DFT results

AM05 gives Ca2AgCuAs2 (P-6m2) a formation energy from the elements of -0.74 eV atom⁻¹.

BEEF-vdW gives MgS$_4$SiZn (Imma, no. 74) a formation energy from the elements of -0.81 eV atom⁻¹.

r2SCAN predicts that MoRu$_4$Ti$_3$ (Pmmm, no. 47) has a formation energy from the elements of -0.55 eV atom⁻¹.

LDA predicts that In$_5$S$_4$Tl$_3$ (P3m1, no. 156) (remark: doubtful: it includes the strain energy of another functional's geometry) has a formation energy from the elements of -0.31 eV atom⁻¹.

PBEsol gives Ag$_2$Ga$_2$LaSr (P$\bar{3}$m1, no. 164) a formation energy from the elements of -0.42 eV atom⁻¹.

r²SCAN+D3(BJ) predicts that lithium hexafluoroplumbate (Li$_2$PbF$_6$) (P$\bar{3}$1m, no. 162) (remark: doubtful: it includes the strain energy of another functional's geometry) has a formation energy from the elements of -2.69 eV atom⁻¹.

optB88-vdW gives PtPdNi2Si2 (P4mm) (remark: doubtful: it includes the strain energy of another functional's geometry) a formation energy from the elements of -0.58 eV atom⁻¹.

PBEsol predicts that AgV$_3$ (Pm$\bar{3}$n, no. 223) has a formation energy from the elements of 0.25 eV atom⁻¹.

LDA predicts that F$_3$Ge$_3$O$_4$P (P1, no. 1) (remark: doubtful: it includes the strain energy of another functional's geometry) has a formation energy from the elements of -2.08 eV atom⁻¹.

HSE06 gives Ba2CdSbO6 (Fm-3m) (remark: doubtful: it includes the strain energy of another functional's geometry) a formation energy from the elements of -1.83 eV atom⁻¹.

SevenNet-l3i5 (machine-learned potential) predicts that MnFe2Ge (Fm-3m) has a formation energy from the elements of -0.17 eV atom⁻¹.

SCAN+rVV10 predicts that BiHgLaO (P4/nmm, no. 129) has a formation energy from the elements of -1.75 eV atom⁻¹.

HSE06 gives CuSnTa$_6$ (Pm$\bar{3}$, no. 200) (remark: doubtful: it includes the strain energy of another functional's geometry) a formation energy from the elements of 0.09 eV atom⁻¹.

rVV10 gives At$_2$BiH (P6$_3$/mmc, no. 194) a formation energy from the elements of -0.12 eV atom⁻¹.

MACE-MPA-0 (machine-learned potential) predicts that Al$_3$CoGeSc$_3$Si (P$\bar{6}$, no. 174) has a formation energy from the elements of -0.74 eV atom⁻¹.

PET-OMAD-S (machine-learned potential) predicts that LaSr (P$\bar{3}$m1, no. 164) has a formation energy from the elements of 0.09 eV atom⁻¹.

r2SCAN predicts that Ga$_3$Ir$_2$Mg$_3$Rh (P$\bar{6}$2m, no. 189) has a formation energy from the elements of -0.51 eV atom⁻¹.

PET-OMat-S (machine-learned potential) predicts that Cu$_3$In$_2$Ni (P$\bar{3}$m1, no. 164) has a formation energy from the elements of 0.01 eV atom⁻¹.

OFR2 predicts that AlCuMgPt (F$\bar{4}$3m, no. 216) has a formation energy from the elements of -0.60 eV atom⁻¹.

rMS-RPBEl predicts that Pd$_6$Sc$_4$TiV (C2/m, no. 12) (remark: doubtful: it includes the strain energy of another functional's geometry) has a formation energy from the elements of -0.74 eV atom⁻¹.

LDA gives B$_2$BaBi$_2$S$_8$Sr (Cm, no. 8) (remark: doubtful: it includes the strain energy of another functional's geometry) a formation energy from the elements of -1.00 eV atom⁻¹.

PBEsol predicts that CaSnZn (P6$_3$/mmc, no. 194) has a formation energy from the elements of -0.52 eV atom⁻¹.

r2SCAN gives Ga$_2$MgSi$_2$ (I4/mmm, no. 139) a formation energy from the elements of 0.26 eV atom⁻¹.

PET-OMat-S (machine-learned potential) gives BaSr$_2$Zn (I4/mmm, no. 139) a formation energy from the elements of -0.09 eV atom⁻¹.